Calculated properties

Within r2SCAN meta-GGA, Ge2B2O5 (P1) is found to have a position of the strongest Raman peak of 143 1/cm, a percentage contribution of the strongest mode to the total integrated Raman intensity of 7, a differential Raman cross section per unit volume of the strongest line of 41 ×10⁻⁹ per cm per sr, a total Raman scattering efficiency of 610 ×10⁻⁹ per cm per sr and an average electronic contribution to the dielectric constant of 3.65. Within r2SCAN meta-GGA, KH2PO3S (Cm) is found to have a position of the strongest Raman peak of 640 1/cm, a percentage contribution of the strongest mode to the total integrated Raman intensity of 23, a differential Raman cross section per unit volume of the strongest line of 56 ×10⁻⁹ per cm per sr, a total Raman scattering efficiency of 240 ×10⁻⁹ per cm per sr and an average electronic contribution to the dielectric constant of 2.62. Within r²SCAN+rVV10 and r²SCAN, PbSe2 (Pa-3) is found to have a position of the strongest Raman peak of 119 1/cm, a percentage contribution of the strongest mode to the total integrated Raman intensity of 70, a differential Raman cross section per unit volume of the strongest line of 67000 ×10⁻⁹ per cm per sr, a total Raman scattering efficiency of 95000 ×10⁻⁹ per cm per sr and an average electronic contribution to the dielectric constant of 11.25. Sr14Sn3As12 (R3) was studied in r²SCAN+rVV10 and r²SCAN, where its position of the strongest Raman peak equals 214 1/cm, its percentage contribution of the strongest mode to the total integrated Raman intensity equals 10, its differential Raman cross section per unit volume of the strongest line equals 2600 ×10⁻⁹ per cm per sr, its total Raman scattering efficiency equals 26000 ×10⁻⁹ per cm per sr and its average electronic contribution to the dielectric constant equals 9.46. Within r2SCAN meta-GGA, ZnGaON (Pmc21) is found to have a position of the strongest Raman peak of 637 1/cm, a percentage contribution of the strongest mode to the total integrated Raman intensity of 35, a differential Raman cross section per unit volume of the strongest line of 120 ×10⁻⁹ per cm per sr, a total Raman scattering efficiency of 340 ×10⁻⁹ per cm per sr and an average electronic contribution to the dielectric constant of 4.93. NbSeO5 (P1) was studied in r²SCAN+rVV10 and r²SCAN, where its position of the strongest Raman peak equals 85 1/cm, its percentage contribution of the strongest mode to the total integrated Raman intensity equals 15, its differential Raman cross section per unit volume of the strongest line equals 470 ×10⁻⁹ per cm per sr, its total Raman scattering efficiency equals 3100 ×10⁻⁹ per cm per sr and its average electronic contribution to the dielectric constant equals 4.18. Within r²SCAN+rVV10 and r²SCAN, GaSiSe (R-3m) is found to have a position of the strongest Raman peak of 101 1/cm, a percentage contribution of the strongest mode to the total integrated Raman intensity of 81, a differential Raman cross section per unit volume of the strongest line of 6300 ×10⁻⁹ per cm per sr, a total Raman scattering efficiency of 7800 ×10⁻⁹ per cm per sr and an average electronic contribution to the dielectric constant of 8.00. CsLi(NH2)2 (P6222) was studied in r2SCAN meta-GGA, where its position of the strongest Raman peak equals 3414 1/cm, its percentage contribution of the strongest mode to the total integrated Raman intensity equals 24, its differential Raman cross section per unit volume of the strongest line equals 150 ×10⁻⁹ per cm per sr, its total Raman scattering efficiency equals 620 ×10⁻⁹ per cm per sr and its average electronic contribution to the dielectric constant equals 2.88. Within r2SCAN meta-GGA, aluminogermanate sodalite Li4Al3Ge3O12Cl is found to have a position of the strongest Raman peak of 542 1/cm, a percentage contribution of the strongest mode to the total integrated Raman intensity of 52, a differential Raman cross section per unit volume of the strongest line of 65 ×10⁻⁹ per cm per sr, a total Raman scattering efficiency of 120 ×10⁻⁹ per cm per sr and an average electronic contribution to the dielectric constant of 2.51. Ca2ScGaS5 (Cmc21) was studied in r2SCAN meta-GGA, where its position of the strongest Raman peak equals 331 1/cm, its percentage contribution of the strongest mode to the total integrated Raman intensity equals 20, its differential Raman cross section per unit volume of the strongest line equals 470 ×10⁻⁹ per cm per sr, its total Raman scattering efficiency equals 2300 ×10⁻⁹ per cm per sr and its average electronic contribution to the dielectric constant equals 5.76. Zn2Ge3O8 (P4332) was studied in r2SCAN meta-GGA, where its position of the strongest Raman peak equals 770 1/cm, its percentage contribution of the strongest mode to the total integrated Raman intensity equals 39, its differential Raman cross section per unit volume of the strongest line equals 81 ×10⁻⁹ per cm per sr, its total Raman scattering efficiency equals 210 ×10⁻⁹ per cm per sr and its average electronic contribution to the dielectric constant equals 3.68. In2Ti2O7 (C2/m) was studied in r2SCAN meta-GGA, where its position of the strongest Raman peak equals 306 1/cm, its percentage contribution of the strongest mode to the total integrated Raman intensity equals 19, its differential Raman cross section per unit volume of the strongest line equals 120 ×10⁻⁹ per cm per sr, its total Raman scattering efficiency equals 620 ×10⁻⁹ per cm per sr and its average electronic contribution to the dielectric constant equals 4.18. AsSe2 (C2) was studied in r²SCAN+rVV10 and r²SCAN, where its position of the strongest Raman peak equals 108 1/cm, its percentage contribution of the strongest mode to the total integrated Raman intensity equals 18, its differential Raman cross section per unit volume of the strongest line equals 16000 ×10⁻⁹ per cm per sr, its total Raman scattering efficiency equals 89000 ×10⁻⁹ per cm per sr and its average electronic contribution to the dielectric constant equals 10.05. Within r²SCAN+rVV10 and r²SCAN, CuAlTe2 (Pm) is found to have a position of the strongest Raman peak of 153 1/cm, a percentage contribution of the strongest mode to the total integrated Raman intensity of 89, a differential Raman cross section per unit volume of the strongest line of 7500 ×10⁻⁹ per cm per sr, a total Raman scattering efficiency of 8400 ×10⁻⁹ per cm per sr and an average electronic contribution to the dielectric constant of 7.66. TiOF2 (C2221) was studied in r²SCAN+rVV10 and r²SCAN, where its position of the strongest Raman peak equals 418 1/cm, its percentage contribution of the strongest mode to the total integrated Raman intensity equals 43, its differential Raman cross section per unit volume of the strongest line equals 310 ×10⁻⁹ per cm per sr, its total Raman scattering efficiency equals 700 ×10⁻⁹ per cm per sr and its average electronic contribution to the dielectric constant equals 3.69. Ba2Se3S (P1) was studied in r²SCAN+rVV10 and r²SCAN, where its position of the strongest Raman peak equals 234 1/cm, its percentage contribution of the strongest mode to the total integrated Raman intensity equals 87, its differential Raman cross section per unit volume of the strongest line equals 110000 ×10⁻⁹ per cm per sr, its total Raman scattering efficiency equals 130000 ×10⁻⁹ per cm per sr and its average electronic contribution to the dielectric constant equals 6.08.